First-principles data

Within r²SCAN, O11 Sn1 Sr1 V2 W1 (Cc) is found to have an average volume per atom of 14.6 Å3/atom.
Within r²SCAN, SnAs3 (Pnnm) is found to have a magnetic moment per atom of 0.00 μB per atom.